Simulation summary

rev-vdW-DF2 with HSE06 band edges run on β-Ga2O3 [C2/m], interstitial Co, with the pure elements as reservoirs (remark: a lower state may be missing; not checked against measurements) finished: formation energy with Fermi level in mid gap = 2.21 eV, most stable charge with Fermi level in mid gap = 2 e
HSE06 run on wurtzite gallium mononitride, C in an interstitial position, using elemental reference phases for the atomic chemical potentials (remark: a lower state may be missing; not checked against measurements) finished: formation energy with Fermi level in mid gap = 5.22 eV, most stable charge with Fermi level in mid gap = 1 e, formation energy with Fermi level at valence band top (charge +4) = 1.39 eV, formation energy with Fermi level at valence band top (charge +2) = 2.02 eV, formation energy with Fermi level at valence band top (charge +1) = 3.61 eV, formation energy with Fermi level at valence band top (charge 0) = 5.97 eV
rev-vdW-DF2 with HSE06 band edges run on cristobalite-like germanium(IV) selenide [No. 122], Cr on the Ge site, using elemental reference phases for the atomic chemical potentials (remark: not checked against measurements) finished: formation energy with Fermi level in mid gap = 0.18 eV, most stable charge with Fermi level in mid gap = 0.00 e
HSE06 run on ScAl7N8 [No. 8], C on the Sc site, ordered compound, μ_i set to the pure elements (remark: a hybrid suits this metal reservoir poorly; not checked against measurements) finished: formation energy with Fermi level in mid gap = 6.16 eV, most stable charge with Fermi level in mid gap = 1 e, formation energy with Fermi level at valence band top (charge +1) = 3.47 eV, formation energy with Fermi level at valence band top (charge -1) = 11.92 eV
HSE06 run on CdI2-type hafnium(IV) sulfide, As in an interstitial position, using elemental reference phases for the atomic chemical potentials (remark: a lower state may be missing; the guest may have taken a host atom's site; not converged with the cell's size; not checked against measurements) finished: formation energy with Fermi level in mid gap = 1.44 eV, most stable charge with Fermi level in mid gap = 3 e, formation energy with Fermi level at valence band top (charge +3) = -1.31 eV
HSE06 run on zinc-blende gallium monoarsenide, Au on the Ga site, using elemental reference phases for the atomic chemical potentials (remark: not checked against measurements) finished: formation energy with Fermi level in mid gap = 2.25 eV, most stable charge with Fermi level in mid gap = -1 e, formation energy with Fermi level at valence band top (charge 0) = 2.41 eV, formation energy with Fermi level at valence band top (charge -1) = 2.92 eV, formation energy with Fermi level at valence band top (charge -2) = 3.73 eV
HSE06 run on sinoite (disilicon dinitride oxide), B on the O site, using elemental reference phases for the atomic chemical potentials (remark: not checked against measurements) finished: formation energy with Fermi level in mid gap = 8.90 eV, most stable charge with Fermi level in mid gap = 0.00 e, formation energy with Fermi level at valence band top (charge +3) = 4.48 eV, formation energy with Fermi level at valence band top (charge +1) = 6.38 eV, formation energy with Fermi level at valence band top (charge 0) = 8.90 eV, formation energy with Fermi level at valence band top (charge -1) = 12.58 eV
rev-vdW-DF2 with HSE06 band edges run on 2H-molybdenum(IV) sulfide [No. 194], Ce on the Mo site, using elemental reference phases for the atomic chemical potentials (remark: not checked against measurements) finished: formation energy with Fermi level in mid gap = 0.60 eV, most stable charge with Fermi level in mid gap = -2 e